Calculated properties

| formula | symmetry | case | theory | remark | photon energy at α = 1 × 10⁴ cm⁻¹ including spin-orbit coupling (SOC) [eV] |
|---|---|---|---|---|---|
| IrTe6Cl3 | R-3c | gap: HSE06, wavelength: 589, thickness: 500 | PBE with spin-orbit coupling, by independent particles and with the shift to HSE06's gap, where absorption reaches 1 per μm | by direct transitions alone, 0.43 eV above the indirect gap | 1.79 |
| NaSbTeSe | P2_12_12_1 | gap: HSE06, wavelength: 589, thickness: 500 | r2SCAN with spin-orbit coupling, by independent particles and with the shift to HSE06's gap, where absorption reaches 1 per μm | - | 0.79 |
| KCuTe | P6_3/mmc | gap: HSE06, wavelength: 589, thickness: 500 | r2SCAN with spin-orbit coupling, by independent particles and with the shift to HSE06's gap, where absorption reaches 1 per μm | - | 1.66 |
| Lu2AgAuTe4 | P2_1 | gap: HSE06, wavelength: 589, thickness: 500 | PBE with spin-orbit coupling, by independent particles and with the shift to HSE06's gap, where absorption reaches 1 per μm | - | 1.80 |
| KY2CuS4 | Cmcm | gap: HSE06, wavelength: 589, thickness: 500 | PBE with spin-orbit coupling, by independent particles and with the shift to HSE06's gap, where absorption reaches 1 per μm | by direct transitions alone, 0.33 eV above the indirect gap | 2.26 |
| Pb2OF2 | Pnma | gap: HSE06, wavelength: 589, thickness: 500 | PBE with spin-orbit coupling, by independent particles and with the shift to HSE06's gap, where absorption reaches 1 per μm | - | 3.75 |
| NaBiO2 | C2/c | gap: HSE06, wavelength: 589, thickness: 500 | PBE with spin-orbit coupling, by independent particles and with the shift to HSE06's gap, where absorption reaches 1 per μm | - | 2.31 |
| NaLuO2 | I41/amd | gap: HSE06, wavelength: 589, thickness: 500 | PBE with spin-orbit coupling, by independent particles and with the shift to HSE06's gap, where absorption reaches 1 per μm | - | 5.74 |